Computed values

Within r2SCAN meta-GGA, Sr2Zn3Al4Sn [P-4m2, no. 115] is found to have an occupation n_3d per Zn atom of 9.9, an occupied Zn 3d band centre relative to E_F of -7.55 eV, an occupation n_3p per Al atom of 2.8, an occupied Al 3p band centre relative to E_F of -2.67 eV, an occupation n_5s per Sn atom of 1.3 and an occupied Sn 5s band centre relative to E_F of -8.12 eV.